| Compound | Theory | Shortest bond from adsorbate C to surface Ir [Å] | Shortest bond from adsorbate O to surface Ir [Å] | Shortest bond from adsorbate Si to surface Ir [Å] | Longest F-C bond length within the adsorbate [Å] | Longest C-C bond length within the adsorbate [Å] | Longest C-O bond length within the adsorbate [Å] |
|---|---|---|---|---|---|---|---|
| Ir(111) with adsorbed cyclo-C(CF3)CHC(CF3)OSiO | rev-vdW-DF2 | 2.17 | 2.26 | 2.32 | 1.36 | 1.55 | 1.47 |